- HfCuGa (P-6m2): DFT (r2SCAN) computed electronic band gap Eg with SOC included 0.00 eV
- LaY2Al (P4/mmm): DFT (r2SCAN) resistivity–mean free path product along the worst axis 50.2 ×10⁻¹⁶ Ω m²